DFT results

Formula, Space group, Method, Result
Sc6PuO12, "R-3, No. 148", DFT-r2SCAN, ΔE_hull 17 meV per atom; E_coh 6.83 eV/atom; density 5.23 g/cm³; spin-orbit-corrected formation energy per atom -3.624 eV/atom
NbPdP2, "Pnma, No. 62", DFT-r2SCAN, mean net atomic charge of Nb from Bader analysis 1.43 e; mean net atomic charge of Pd from Bader analysis -0.13 e; mean net atomic charge of P from Bader analysis -0.65 e
Cs6ZnBr8, "R-3, No. 148", r²SCAN+rVV10, volume per atom 40.0 Å³ per atom
Ba2NiCuSb2, "P-6m2, No. 187", r²SCAN+rVV10, DOS(EF) 0.50 per eV per atom
BaTiSe3, Cc, r²SCAN+rVV10 shifted to the HSE06 gap, "calculated absorption edge offset above Eg 0.35 eV; E_onset (direct absorption, α = 10/μm) 1.28 eV; α_dir(589 nm) 28 per μm; ideal solar cell efficiency for a 0.5 μm thick absorber with direct absorption only 15.4 %"
K4PaNb3O12, "Im-3m, No. 229", DFT-r2SCAN, mean net atomic charge of K from Bader analysis 0.84 e; mean net atomic charge of Pa from Bader analysis 2.98 e; mean net atomic charge of Nb from Bader analysis 2.88 e; mean net atomic charge of O from Bader analysis -1.25 e
C6H6Br2Cl2CuN4, "P2_1/c, No. 14", DFT-HSE06, largest absolute integrated magnetization in any Cu atomic sphere 0.71 μB
Cs2KCdF5, "Immm, No. 71", DFT-r2SCAN, electron density-of-states effective mass 0.49 m_e; effective density of states for electrons at T = 300 K 8.7e+18 cm⁻³; E_CB2 − E_CB1 1.20 eV; hole effective mass 2.0 m_e; hole DOS mass mdh 8.1 m_e; valence band effective density of states Nv at 300 K 5.8e+20 cm⁻³
PbBi6O4(PO4)4, "P-1, No. 2", DFT-r2SCAN, mean net atomic charge of Pb from Bader analysis 1.52 e; mean net atomic charge of Bi from Bader analysis 2.06 e; mean net atomic charge of P from Bader analysis 3.86 e; mean net atomic charge of O from Bader analysis -1.47 e
ErOBr, "P4/nmm, No. 129", r²SCAN+rVV10 shifted to the HSE06 gap, refractive index for 589 nm light polarised normal to the c axis 2.05; index of refraction along c at a wavelength of 589 nm 1.95
Ag3Au4In, I4/mmm, DFT-r2SCAN, L* (CIELAB colour) 90; CIELAB red-green coordinate a* 0.00; b* value 13; chroma in the CIE L*a*b* colour space 13
Ba2Ag3ZnIn4, P-4m2, DFT-r2SCAN, unscreened Drude plasma frequency ħω_p 4.44 eV; lowest of the three principal unscreened plasma energies 3.08 eV; energy of the lowest plasmon mode 9.51 eV; localized surface plasmon resonance quality factor −ε1/ε2 at 633 nm 0.82; solar absorptance αs (opaque) 34 %; daylight transmittance of a 10 nm film 36 %
Au2GeS3, "Cmc2_1, No. 36", DFT-HSE06, calculated smallest direct gap 2.04 eV; calculated band gap including spin-orbit coupling 1.54 eV; calculated spin-orbit-corrected direct band-gap energy 1.94 eV
Ga2GeAt6, "R3, No. 146", r²SCAN+rVV10, number of 4s electrons per gallium atom in filled states 1.2; band center ε_4s − E_VBM of occupied Ga states -6.27 eV; number of 4p electrons per gallium atom in filled states 1.8; band center ε_4p − E_VBM of occupied Ga states -4.19 eV; number of 4s electrons per germanium atom in filled states 2.0; band center ε_4s − E_VBM of occupied Ge states -7.20 eV
Ce2SeCl2, "R-3m, No. 166", r²SCAN+rVV10, net spin moment 0.00 μ_B/atom
TiCu4Zn5, P4/mmm, DFT-r2SCAN, incompressibility 130 GPa